Simulation summary

4H-SiC (P63mc), Li on C's site, 4H polytype, quasi-cubic (k) C site, charge +1, Li relaxed off the site, like an interstitial beside a vacancy, no free-carrier scattering, 1e20 defects/cm³, averaged over directions by HSE06 (partly with r2SCAN force constants) + T-matrix and Boltzmann transport (remark: the same calculation in r2SCAN missed its lab check on dopants that give free carriers; from a small supercell, whose images affect the defect strongly) -> lattice thermal conductivity κL at 300 K in the mass-only approximation for defect scattering 465 W m-1 K-1
gaseous Sn(vinyl)3, name: trivinyltin by binary-encounter-Bethe (BEB) theory on G0W0 levels//ωB97X-D3(BJ) (remark: not checked against measurements) -> position of the maximum in the electron ionisation cross-section 66 eV
C₂H₂* dissociation to CHC* + H* at the (100) surface of iridium by optB88-vdW//rev-vdW-DF2 (remark: the same calculation in rev-vdW-DF2 missed its lab check) -> activation energy from the adsorbed reactant 1.00 eV, transition-state energy relative to the gas-phase reactant -2.55 eV
clean Si(001)-2×1, strained by +3.0% in its plane, reaction Bi (second layer) + Si (top layer) → Bi (top layer) + Si (second layer) (direct exchange between the top two layers; the two bonded atoms swap places directly, with no adatom or vacancy to help), 2.51 nm² cell by transition-state theory on r2SCAN+rVV10 (remark: not checked against measurements; a bare dimer is flat rather than buckled in some state; its electronic state is in doubt; on this stretched face a flat dimer may be lower) -> log10[k(400 °C)/s⁻¹], starting from an intermediate 7.8, log10[k(600 °C)/s⁻¹], starting from an intermediate 9.0, log10[k(800 °C)/s⁻¹], starting from an intermediate 9.7, log10[k(1000 °C)/s⁻¹], starting from an intermediate 10.2